- diamond (C), Zr on a lattice site (Zr_C): DD-RSH-CAM (remark: less sure for a partly filled d or f shell) (0/+) thermodynamic transition level above the valence band edge 0.65 eV, donor ionization energy (0/+) 4.91 eV
- gaseous MoBr2(CO), name: dibromo(carbonyl)molybdenum: B2GP-PLYP-D3(BJ)//ωB97X-D3(BJ) E_el(S = 1) − E_el(S = 2) 0.00 eV
- amorphous indium-gallium oxide (1:1 In:Ga), In atom (with a share of the trapped electrons; neighbours O at 2.16, 2.18, 2.23 and 2.32 Å; nearest metal In at 2.94 Å; 2.05 Å from the defect) at an O vacancy (charge 0; the missing O was bonded to 4 In; nearest metals In at 1.7 Å, In at 2.1 Å, In at 2.5 Å, In at 2.6 Å and Ga at 3.8 Å): LAK on r2SCAN geometries (remark: such values missed their lab check, which had only other elements; a learned potential made the glass; includes a lasting rearrangement of the glass) C_Q (e²qQ/h) of ¹¹⁵In 330 MHz, asymmetry parameter of the nuclear quadrupole interaction 0.29
- amorphous HfO2 with 6.7 OH/nm², reaction O-H* + MoO2Cl2 → O-MoO2Cl* + HCl (first ligand exchange), periodic surface cell, 1.19 nm²: RPBE//r2SCAN+rVV10 (remark: r2SCAN+rVV10 missed its lab check on barriers; one patch of a glass that a learned potential made; the saddle may be that of another motion) activation barrier from the adsorbed state 0.20 eV, ΔE‡ measured from the infinitely separated reactants 0.14 eV
- a-SiC:H with 42 at.% H (modeled as Si40C44H60), one H2 molecule, at the saddle point for passage through one cell's bottleneck, whose centre lies 1.78 Å from the closest atom of the undistorted glass network, closest approach 1.68 Å between H and H: r2SCAN+rVV10 (remark: the glass is a bond-switching model) maximum guest harmonic frequency in the frozen-host approximation 4370 cm^-1, harmonic wavenumber ν̃ of the 2nd highest guest mode in a rigid glass matrix 650 cm^-1, 3rd highest harmonic normal-mode frequency of the gas species with the glass network fixed 460 cm^-1, 4th largest harmonic wavenumber of the guest species with the host immobilized 310 cm^-1, 5th largest harmonic wavenumber of the guest species with the host immobilized 260 cm^-1
- monoclinic InGaZnO4 (P2/m), Se dopant on an O site (Se_O), no cation disorder, O site with first shell of 2 Ga + 2 Zn at mean distance 2.03 Å, net spin moment 0 μB in charge state +2 and 1 μB in charge state +1: HISS (remark: one charge is never the lowest (negative U)) mass-weighted displacement ΔQ between charge states +2 and +1 10.96 amu^½ Å, peak atomic displacement for the +2/+1 charge-state pair 0.78 Å
- clean Si(001)-2×1 with +3.0% in-plane biaxial strain, reaction Si2H6(g) → Si2H5* + H* (dissociative adsorption) at the two atoms of one dimer (bare Si and bare Si), periodic surface cell, 2.51 nm²: HSE06-D3(BJ)//r2SCAN+rVV10 (remark: not checked against measurements) adsorption energy of the reactant before it reacts (negative values mean binding) -0.81 eV, reaction energy relative to the separated reactants -2.72 eV
- interstitial Mo inside the layer in free-standing monolayer 2H-MoTe2: r2SCAN+rVV10 (remark: such values missed their lab check) (+/2+) thermodynamic transition level above the valence band edge -0.37 eV, (+/2+) thermodynamic transition level below the conduction band edge 1.54 eV, position of the +2/+1 defect transition level relative to E_vac -5.44 eV, (0/+) thermodynamic transition level above the valence band edge 0.26 eV, donor ionization energy (0/+) 0.92 eV, position of the +1/0 defect transition level relative to E_vac -4.82 eV
- gas-phase reaction CH3CH(CH3)CHC(CH3)CH3 → Hdmpd + H2, Hdmpd: 2,4-dimethyl-1,3-pentadiene: r2SCAN+rVV10//PBE0-D3(BJ) (remark: the same calculation in ωB97M-V missed its lab check on main-group barriers) activation enthalpy ΔH‡ at 298 K, one step 238.7 kJ mol⁻¹
- clean TiN(100), inhibitor layer of 1,3-dimethylimidazol-2-ylidene (bound by IMe → C5H7N2* + ½ H2), 1.78 nm² surface unit cell, packing density 0.6 molecules/nm²: r2SCAN+rVV10 projected vdW area of the molecules per unit surface area, overlaps counted once 0.17, diameter of the largest opening between the molecules 10.7 Å, ⟨z_top⟩ of the adsorbed molecules relative to the surface 5.4 Å
- clean Ru(0001), reaction [C2H3O2]* + HfCpCl3 → Cl* + [C2H3O2]Hf(C5H5)Cl2* (HfCpCl3 = trichloro(cyclopentadienyl)hafnium) at a full inhibitor layer of acetic acid (bound by AcOH → C2H3O2* + ½ H2; 7.6 per nm²), simulation cell cross-section 1.57 nm²: rev-vdW-DF2//r2SCAN+rVV10 (remark: not checked against measurements; a higher saddle may lie on the way) transition-state level, with the zero of energy at the separated reactants 2.17 eV, E_a from the adsorbed state 2.55 eV
- α-cristobalite SiO2(101) with a surface F concentration of 4.9 × 10¹⁴ atoms/cm², etch step (*O)SiF3 + CF4(g) → *OCF3 + SiF4(g) (CF4 breaking the last Si-O back bond; once the site has reacted with 2 HF), supercell cross-section 1.63 nm²: transition-state theory on HSE06-D3(BJ)//r2SCAN+rVV10 with a CCSD(T) cluster correction (remark: r2SCAN+rVV10 missed its lab check on barriers) log₁₀ of the barrier-crossing rate (s⁻¹ per free site) from the gas phase at 25 °C and 1 Torr -63.7, log₁₀ of the barrier-crossing rate (s⁻¹ per free site) from the gas phase at 250 °C and 1 Torr -35.9, log₁₀ of the barrier-crossing rate (s⁻¹ per free site) from the gas phase at 600 °C and 1 Torr -20.9, common logarithm of the rate coefficient in s⁻¹ for crossing the barrier from the adsorbed state at 25 °C -54.2